Simulation summary

crystal, symmetry, system, method, remark, result
RuAl, Pm-3m, "atomic site-swapping disorder, long-range order parameter 0.51, where 1 is ordered and 0 random, begun with parallel moments, atoms at rest, averaged over directions", LDA + Kubo-Greenwood on PBEsol geometries, not checked against measurements; relaxed without spin, residual resistivity ρ_↑ of the spin channel parallel to the initial magnetic moments 450 micro-ohm cm; residual resistivity ρ_↓ of the spin channel antiparallel to the initial magnetic moments 450 micro-ohm cm
Co50Ti50 in amorphous form, -, "melt-quenched, begun with parallel moments, atoms at rest", LDA + Kubo-Greenwood on PBEsol geometries, the same calculation in PBEsol missed its lab check on glasses; a learned potential made the glass, single-channel residual resistivity for spin along the starting moments 340 micro-ohm cm; single-channel residual resistivity for spin opposite to the starting moments 340 micro-ohm cm
NiAl, Pm-3m, "randomly placed V atoms on Al sites, 11.8 per 100 lattice sites, or 24% of the Al sites, begun with parallel moments, atoms at rest, averaged over directions", r²SCAN + Kubo-Greenwood on PBEsol geometries, this functional tends to overestimate metals' moments, residual resistivity ρ_↑ of the spin channel parallel to the initial magnetic moments 290 micro-ohm cm; residual resistivity ρ_↓ of the spin channel antiparallel to the initial magnetic moments 160 micro-ohm cm